Compound & Symmetry & Case & Functional & Result & measured \\
\hline
AsLi7Te2 & P6_3/mmc & - & r2SCAN+rVV10 & ΔE_f -1.0 eV atom⁻¹ & - \\
B3Cu2S4 & R3m & - & PBE & atomic volume 15 Å3/atom & - \\
O3PbTl4 & P3m1 & - & r2SCAN & theoretical minimum direct band gap 0.79 eV & - \\
Be4HfNb & F-43m & - & r2SCAN & atomic volume 12 Å3/atom & - \\
CrF6LiV & P4_2nm & - & r2SCAN & atomic volume 11 Å3/atom & - \\
Ge2LaLi5 & R-3m & - & r2SCAN+rVV10 & calculated density 3.36 g/cc; E_hull (compound itself excluded from the hull) 28 meV/atom; cohesive energy per atom 3.03 eV atom⁻¹; total density of states (TDOS) at E_F 0.20 per eV per atom & - \\
I5Sr2Tl & I4cm & - & PBE & calculated density 5.07 g/cc; E_hull (compound itself excluded from the hull) 50 meV/atom; cohesive energy per atom 2.89 eV atom⁻¹ & I5Sr2Tl (P21/c): density 5.32 g/cm³ (doped with 1% Eu) \\
CdI2-type CoO2 & - & u: 12.0, double counting: following, kelvin: 600 & PBEsol+DMFT at 600 K with U = 12 eV, paramagnetic & DMFT bandgap E_g in the PM phase 0.0 eV; m*/m_band (DMFT) 2.2; linear specific-heat coefficient γ (DMFT, per f.u.) 17.9 mJ/(mol K²); maximum persistent local magnetic moment along one axis in the paramagnetic state (DMFT) 0.7 Bohr magnetons; largest equal-time local moment ⟨m_z²⟩^(1/2) from dynamical mean-field theory (DMFT) 1.59 Bohr magnetons & - \\